DFT results

## FeBiO3 (space group Pcca)
r²SCAN+U results
calculated band gap: 2.6 eV

## RuIr2Sn7 (space group I4/mmm)
r²SCAN results
calculated band gap: 0.0 eV

## KMgB3O6 (space group C2221)
HSE results
calculated band gap: 6.2 eV

## In7Cd15HgCu8BS32 (space group P1)
HSE results
calculated band gap: 1.5 eV

## Ta17TiMnLi17O36 (space group Cm)
HSEsol results
calculated band gap: 2.4 eV

## GaTi8N4 (space group I4/m)
r²SCAN results
calculated band gap: 0.0 eV

## NiLa2CaO6 (space group P21/c)
HSE results
calculated band gap: 3.3 eV

## GaZnMgSr2LiN4 (space group P21)
HSEsol results
calculated band gap: 2.8 eV

## MnK6Sb5S12 (space group C2)
r²SCAN+rVV10 results
calculated band gap: 0.7 eV

## AcSr4AsSe4 (space group P21/m)
HSE results
calculated band gap: 1.5 eV

## Pt4LaBa (space group F-43m)
r²SCAN results
calculated band gap: 0.0 eV

## HfGe4O10 (space group C2/m)
G0W0 with spin-orbit coupling results
calculated band gap: 6.3 eV